[LDA] rhombohedral MgNiO2 (R-3m), neutral missing Ni atom (VNi), periodic cell with 28 atoms: net spin moment of the cell = 13.9 μB, largest spin moment on one atom = 1.619 μB
[WC] YSc4N5 (I4/m), neutral N vacancy (next to 4 Sc and 2 Y), 40-atom cell (remark: doubtful): net spin moment of the cell = 0.103 μB, largest spin moment on one atom = 0.016 μB
[r2SCAN] Sc5Al3N8 (P-6m2), C substituting for N (site 1 of 5), 4.17% C: net spin moment of the cell = 1 μB, largest spin moment on one atom = 0.349 μB
[revPBE] trigonal Cd2HgSeTe2 (P3m1), Bi dopant on a Se site (BiSe), substitution level 1/4 (remark: doubtful): net spin moment of the cell = 0.365 μB, largest spin moment on one atom = 0.132 μB